At the PBE0-D3(BJ)//ωB97X-D3(BJ) level, the gas-phase dissociative ionization e⁻ + IrMe → Ir⁺ + CH3 + 2 e⁻ (remark: not checked against measurements; a ground state's spin is unsure) shows a thermochemical threshold energy at 0 K of 11.62 eV. According to r²SCAN-D4//ωB97X-D3(BJ), the gas-phase dissociative electron attachment e⁻ + Nb(NtBu)Cl3 → NbCl3 + NtBu⁻ (remark: not checked against measurements; the double hybrid and the other functionals disagree) has a thermochemical threshold energy at 0 K of 5.29 eV. At the PBE0-D3(BJ)//ωB97X-D3(BJ) level, the gas-phase ion-pair formation e⁻ + Mo(CO)3(PMe3) → Mo(CO)2(PMe3)⁻ + CO⁺ + e⁻ (remark: not checked against measurements) shows a thermochemical threshold energy at 0 K of 15.18 eV. At the PBE0-D3(BJ)//ωB97X-D3(BJ) level, the electron-induced dipolar dissociation of gaseous GaBrI into I⁻ and GaBr⁺ (remark: not checked against measurements) shows a thermochemical threshold energy at 0 K of 7.64 eV. According to ωB97M-V//ωB97X-D3(BJ), the gas-phase dissociative ionization e⁻ + InMe(OH) → InMe + OH⁺ + 2 e⁻ (remark: not checked against measurements) has a thermochemical threshold energy at 0 K of 15.41 eV. According to PBE0-D3(BJ)//ωB97X-D3(BJ), the electron-induced dipolar dissociation of gaseous CrO₂Br into O⁻ and CrOBr⁺ (remark: not checked against measurements; the double hybrid and the other functionals disagree; a ground state's spin is unsure) has a thermochemical threshold energy at 0 K of 12.00 eV. At the CCSD(T)//ωB97X-D3(BJ) level, the gas-phase dissociative ionization e⁻ + ZrCl2(OH) → ZrCl2⁺ + OH + 2 e⁻ (remark: not checked against measurements) shows a thermochemical threshold energy at 0 K of 13.03 eV. At the ωB97M-V//ωB97X-D3(BJ) level, the electron-induced loss of a singly charged bromine cation from gas-phase GeCl₂Br leaving neutral GeCl₂ and 2 free electrons (remark: not checked against measurements) shows a thermochemical threshold energy at 0 K of 12.97 eV. At the PBE0-D3(BJ)//ωB97X-D3(BJ) level, the gas-phase dissociative electron attachment e⁻ + Ge(vinyl)2 → Ge(vinyl) + C2H3⁻ (remark: not checked against measurements) shows a thermochemical threshold energy at 0 K of 2.63 eV. According to B2GP-PLYP-D3(BJ)//ωB97X-D3(BJ), the gas-phase dissociative electron attachment e⁻ + MeSH → CH3 + SH⁻ (parent molecule: methanethiol) (remark: not checked against measurements) has a thermochemical threshold energy at 0 K of 0.85 eV. At the ωB97M-V//ωB97X-D3(BJ) level, the electron-attachment-induced cleavage of vapor-phase SeO₂Cl₂ into neutral SeOCl₂ and the atomic oxygen anion (remark: not checked against measurements) shows a thermochemical threshold energy at 0 K of 0.66 eV. At the r²SCAN-D4//ωB97X-D3(BJ) level, the gas-phase dissociative ionization e⁻ + AlMe(SiMe3) → AlMe⁺ + SiMe3 + 2 e⁻ (remark: not checked against measurements) shows a thermochemical threshold energy at 0 K of 9.11 eV. According to PBE0-D3(BJ)//ωB97X-D3(BJ), the electron-induced loss of a singly charged chlorine cation from gas-phase MoOCl₃ leaving neutral MoOCl₂ and 2 free electrons (remark: not checked against measurements) has a thermochemical threshold energy at 0 K of 16.31 eV. At the CCSD(T)//ωB97X-D3(BJ) level, the gas-phase ion-pair formation e⁻ + RhH(PF3) → RhH⁺ + PF3⁻ + e⁻ (remark: not checked against measurements) shows a thermochemical threshold energy at 0 K of 11.07 eV. At the B2GP-PLYP-D3(BJ)//ωB97X-D3(BJ) level, the electron-induced loss of a singly charged chlorine cation from gas-phase WCl(OH) leaving neutral W(OH) and 2 free electrons (remark: not checked against measurements; a ground state's spin is unsure) shows a thermochemical threshold energy at 0 K of 17.84 eV. According to B2GP-PLYP-D3(BJ)//ωB97X-D3(BJ), the gas-phase ion-pair formation e⁻ + Rh(allyl)(CO)2 → Rh(CO)2⁻ + allyl⁺ + e⁻ (remark: not checked against measurements) has a thermochemical threshold energy at 0 K of 8.95 eV. According to B2GP-PLYP-D3(BJ)//ωB97X-D3(BJ), dissociative electron capture by gaseous CoCl₂ to give CoCl⁻ and atomic chlorine (remark: not checked against measurements) has a thermochemical threshold energy at 0 K of 2.89 eV. According to B2GP-PLYP-D3(BJ)//ωB97X-D3(BJ), the gas-phase ion-pair formation e⁻ + Ir(hfac)(CO) → Ir(hfac)⁻ + CO⁺ + e⁻ (hfac: hexafluoroacetylacetonato) (remark: not checked against measurements) has a thermochemical threshold energy at 0 K of 15.65 eV. At the B2GP-PLYP-D3(BJ)//ωB97X-D3(BJ) level, the dissociative (e, 2e) ionization of an isolated SnH₂(NH₂) molecule into free NH₂ and the loosely bound complex SnH₂⁺ (remark: not checked against measurements) shows a thermochemical threshold energy at 0 K of 9.67 eV. At the CCSD(T)//ωB97X-D3(BJ) level, the gas-phase ion-pair formation e⁻ + MgCl(NMe2) → MgCl⁺ + NMe2⁻ + e⁻ (remark: not checked against measurements) shows a thermochemical threshold energy at 0 K of 10.13 eV. According to B2GP-PLYP-D3(BJ)//ωB97X-D3(BJ), the electron-induced dipolar dissociation of gaseous GeF₂Br₂ into F⁻ and GeFBr₂⁺ (remark: not checked against measurements) has a thermochemical threshold energy at 0 K of 10.20 eV. According to B2GP-PLYP-D3(BJ)//ωB97X-D3(BJ), the gas-phase dissociative electron attachment e⁻ + nPrNH2 → NH2CH2CH2 + CH3⁻ (parent molecule: propylamine) (remark: not checked against measurements) has a thermochemical threshold energy at 0 K of 3.72 eV. According to r²SCAN-D4//ωB97X-D3(BJ), the gas-phase dissociative ionization e⁻ + V(NMe2)2 → V(NMe2) + NMe2⁺ + 2 e⁻ (remark: not checked against measurements; a ground state's spin is unsure; the ion is taken intact, though it has a lower isomer) has a thermochemical threshold energy at 0 K of 11.73 eV. At the ωB97M-V//ωB97X-D3(BJ) level, the gas-phase dissociative electron attachment e⁻ + Co(OMe)2 → Co(OMe) + OCH3⁻ (remark: not checked against measurements; a ground state's spin is unsure; spin-contaminated) shows a thermochemical threshold energy at 0 K of 2.32 eV. At the ωB97M-V//ωB97X-D3(BJ) level, the electron-induced loss of a singly charged fluorine cation from gas-phase TiF₄(PH₃) leaving neutral TiF₃(PH₃) and 2 free electrons (remark: not checked against measurements) shows a thermochemical threshold energy at 0 K of 22.76 eV. According to ωB97M-V//ωB97X-D3(BJ), the gas-phase dissociative electron attachment e⁻ + NbOF3 → NbF3 + O⁻ (remark: not checked against measurements; unsure, as CCSD(T) disagrees; a ground state's spin is unsure) has a thermochemical threshold energy at 0 K of 6.12 eV. According to r²SCAN-D4//ωB97X-D3(BJ), the gas-phase ion-pair formation e⁻ + AsH2(vinyl) → AsH2⁻ + C2H3⁺ + e⁻ (remark: not checked against measurements) has a thermochemical threshold energy at 0 K of 10.41 eV. According to r²SCAN-D4//ωB97X-D3(BJ), dissociative electron capture by gaseous MoOBr₄ to give MoOBr₃⁻ and atomic bromine (remark: not checked against measurements) has a thermochemical threshold energy at 0 K of -1.27 eV. According to r²SCAN-D4//ωB97X-D3(BJ), the gas-phase dissociative electron attachment e⁻ + GeEt → Ge⁻ + C2H5 (remark: not checked against measurements) has a thermochemical threshold energy at 0 K of 0.86 eV. At the PBE0-D3(BJ)//ωB97X-D3(BJ) level, the gas-phase dissociative ionization e⁻ + HfMe → Hf⁺ + CH3 + 2 e⁻ (remark: not checked against measurements; an atom's spin-orbit lowering may be too small) shows a thermochemical threshold energy at 0 K of 9.53 eV. According to PBE0-D3(BJ)//ωB97X-D3(BJ), dissociative ionization of gaseous AsH by electron impact to form As⁺ + H + 2 e⁻ (remark: not checked against measurements; an atom's spin-orbit lowering may be too small) has a thermochemical threshold energy at 0 K of 12.56 eV. According to CCSD(T)//ωB97X-D3(BJ), the gas-phase dissociative ionization e⁻ + PhOMe → OPh + CH3⁺ + 2 e⁻ (parent molecule: anisole) has a thermochemical threshold energy at 0 K of 12.57 eV.